Compound, Symmetry, System, Functional, Remark, Result
LiKPb2Cl6 (lithium potassium lead chloride), "R3, #146", at the lattice parameters of LiAgPb2Cl6, DFT (PBEsol), -, photon energy at which the absorption coefficient reaches 10 μm⁻¹ 3.737 eV; reflectivity R(λ = 589 nm) 14.44 %; n(589 nm) 2.226; k (589 nm) 0.000; n(193 nm) 1.401; k (193 nm) 1.092
Sr2Pd3CuBi4, P-4m2, -, r2SCAN meta-GGA, -, average volume per atom 25.4 A^3/atom
TiReSTe3, "P3m1, #156", -, rVV10, -, calculated band gap 0.00 eV
Zr2TaVGe2, Immm, -, DFT (PBEsol), without LO-TO splitting, maximum zone-center phonon frequency (no LO-TO splitting) 301 cm^-1
intermetallic YPd2Zn, "P63/mmc, #194", -, PET-OMAD-S (machine-learned potential), -, formation energy per atom -0.80 eV/atom
Sr2SH2, P-3m1, +2.25% shear strain between [1-100] and [0001], HSE06+BSE, -, median optical transition energy 5.716 eV
Sr2Pd3ZnGe4 (strontium palladium zinc germanide), "P-4m2, #115", -0.5% [001] uniaxial strain, r2SCAN meta-GGA, -, mean transverse normal strain 0.197 %
InGaMgO4, R3m, +1.6% biaxial strain in the (0001) plane, r2SCAN meta-GGA, -, a 3.396 angstrom; length of lattice vector c 24.92 angstrom; mass density 5.460 g/cm^3; average nearest-neighbor distance 1.988 angstrom; shortest O–neighbor distance in the first coordination shell 1.913 angstrom; largest O–ligand distance in the first coordination shell 2.202 angstrom